DFT results

With DFT-PBEsol, we obtain for the solute Pb on the (110) surface of Mo [Im-3m] (unreconstructed, with the step along [1-11], on the vicinal (5 4 -1) surface with terraces 11.5 Å wide, one Pb per 8.1 Å of step, with Pb in place of a step-edge Mo atom) a z − z(unrelaxed step edge) of 0.40 Å, a lateral distance from the unrelaxed step edge (positive towards the lower terrace) of 0.20 Å and a closest Pb-Mo contact of 2.82 Å.

With DFT-PBEsol, we obtain for the Ga solute atom at the (111) surface of cubic copper (Cu) [Fm-3m, cubic] (Ga adatom bound to the {100}-microfaceted (A) step of unreconstructed (557), terrace width 12.4 Å, Ga spacing 7.6 Å along the step) a z − z(unrelaxed step edge) of -0.10 Å, a lateral distance from the unrelaxed step edge (positive towards the lower terrace) of 2.09 Å and a closest Ga-Cu contact of 2.46 Å.

Calculations on Br atom adsorption on the (0001) surface of hexagonal elemental ruthenium (Ru) [P6_3/mmc, hexagonal] (unreconstructed vicinal (01-19) surface, close-packed A-type step (square microfacet), alternating A and B steps, average terrace width 10.5 Å, one Br per 8.1 Å of step length, Br at a step site bound to 2 step-edge Ru) with DFT-PBEsol yield a z − z(unrelaxed step edge) of 1.72 Å, a lateral distance from the unrelaxed step edge (positive towards the lower terrace) of 0.96 Å and a closest Br-Ru contact of 2.48 Å.